Calculated properties

When the recoil ejection of SiF2(OH) from the surface of rearranged form of amorphous SiO2 with OH, then modified (added HF: 4.1 per nm²) (kick along the outward normal to the group SiF2(OH) as a whole, which has 1 Si-O bond to the surface and whose Si lies 2.76 Å below the highest atom, 1.45 nm² cell at 0 K) is calculated with r2SCAN (remark: a learned potential made the glass), the average Bader charge on the bonded O neighbours prior to recoil is -1.62 e.
When the recoil ejection of HfBr from the surface of (001) face of monoclinic HfO2, reconstructed while bare and then modified by replacing O with 2 Br at 0.9 per nm² (kick along the outward normal to the group HfBr as a whole with ligands that it shared with its neighbours, which has 4 Hf-O and 1 Hf-Br bonds to the surface and whose Hf lies 1.93 Å below the highest atom, 1.06 nm² cell at 0 K) is calculated with r2SCAN, the average Bader charge on the bonded O neighbours prior to recoil is -1.29 e.
We ran r2SCAN on the recoil ejection of InBr from the surface of rearranged amorphous InGaZnO4 with OH, then modified by replacing OH with Br (6.9 per nm²) (outward-normal kick to the whole InBr group, 3 In-O and 2 In-Br bonds to the surface, In 1.83 Å below the highest atom, 1.16 nm² cell, 0 K) (remark: a learned potential made the glass) and found that its average Bader charge on the bonded O neighbours prior to recoil is -1.27 e.